Simulation summary

r²SCAN gives Hf2Ni12P7 (space group P-6, no. 174) a V/N of 11.7 Å³ per atom.